Computed values

Within r²SCAN, Br5ClHfK2 (I4mm) (using the Rb2HfClBr5 cell parameters) is found to have a calculated smallest direct gap of 3.587 eV. Cs4Na2PSb (P-6m2) was studied in N12, where its electron effective mass equals 0.13 electron masses. Hg3MgSSe3 (P3m1) was studied in GGA-PBEsol, where its bulk modulus equals 52 GPa. Al3RhRu2 (P4/mmm) was studied in HSE (remark: doubtful: it includes the strain energy of another functional's geometry), where its formation energy equals -1.06 eV per atom.